At the HSE06+D3(BJ) level, a Se vacancy with added 2 H near the interface of amorphous HfO2 on monolayer WSe2 (distance to interface 1 = 1.6 Å, in 1L-WSe₂) (remark: one site in one model; not checked against measurements) shows a binding energy (positive if bound) relative to 2 separate atoms of interstitial H 0.3 Å into the monolayer WSe2 (Fermi level at the VBM of monolayer WSe2) of -1.06 eV, a binding energy (positive if bound) relative to 2 separate atoms of interstitial H 0.3 Å into the monolayer WSe2 (Fermi level at mid-gap of monolayer WSe2) of -0.33 eV and a binding energy (positive if bound) relative to 2 separate atoms of interstitial H 0.3 Å into the monolayer WSe2 (Fermi level at the CBM of monolayer WSe2) of 0.72 eV.